crystal & theory & largest sphere that passes [Å] \\
\hline
ATO-type AlPO4 with Ge and a proton & r2SCAN-D4 geometry with tabulated atomic radii & 4.4 \\